bilayer of MoSSe (Se-Mo-S from the bottom) on MoSSe (S-Mo-Se from the bottom) midway between AbA BcB and AbA CaC stacking, notation starts at the bottom, capitals mark anions, subject to a perpendicular field D/ε0, positive when directed upward, structure kept fixed by DFT-LDA (remark: not checked against measurements) => ΔE_tot w.r.t. AbA BcB stacking at an applied E-field of -2 V/nm 17.96 meV per unit cell, ΔE_tot w.r.t. AbA BcB stacking at an applied E-field of -1 V/nm 17.73 meV per unit cell, ΔE_tot w.r.t. AbA BcB stacking at an applied E-field of -0.4 V/nm 17.59 meV per unit cell, ΔE_tot w.r.t. AbA BcB stacking at an applied E-field of 0 V/nm 17.49 meV per unit cell, ΔE_tot w.r.t. AbA BcB stacking at an applied E-field of 0.4 V/nm 17.39 meV per unit cell, ΔE_tot w.r.t. AbA BcB stacking at an applied E-field of 1 V/nm 17.24 meV per unit cell
bilayer of WSSe (Se-W-S from the bottom) on WSSe (S-W-Se from the bottom) midway between AbA BcB and AbA CaC stacking, notation starts at the bottom, capitals mark anions, subject to a perpendicular field D/ε0, positive when directed upward, structure kept fixed by rev-vdW-DF2 (remark: not checked against measurements) => ΔE_tot w.r.t. AbA BcB stacking at an applied E-field of -2 V/nm 14.79 meV per unit cell, ΔE_tot w.r.t. AbA BcB stacking at an applied E-field of -1 V/nm 14.60 meV per unit cell, ΔE_tot w.r.t. AbA BcB stacking at an applied E-field of -0.4 V/nm 14.49 meV per unit cell, ΔE_tot w.r.t. AbA BcB stacking at an applied E-field of 0 V/nm 14.41 meV per unit cell, ΔE_tot w.r.t. AbA BcB stacking at an applied E-field of 0.4 V/nm 14.33 meV per unit cell, ΔE_tot w.r.t. AbA BcB stacking at an applied E-field of 1 V/nm 14.21 meV per unit cell